- rhombohedral KNbO3 (R3m, No. 160), +2% (0001) biaxial strain, out-of-plane dimension fixed: DFT (PBEsol) lowest optical phonon at the zone centre (negative if imaginary) 156.9 cm⁻¹, mean electronic relative permittivity 5.206, long-wavelength refractive index (mean over directions) 2.282, birefringence (extraordinary less ordinary index) -0.140; vs observed: unstrained KNbO3 (Amm2): electronic permittivity 4.69, refractive index 2.2 (single crystal, at 633 nm), size of the birefringence 0.1478 (single crystal)
- AgInTe2 (I-42m, No. 121), +1% (110) biaxial strain: HSE06 hybrid DFT theoretical band gap 1.67 eV; vs observed: unstrained AgInTe2 (chalcopyrite, I-42d): band gap 0.97 eV (300 K)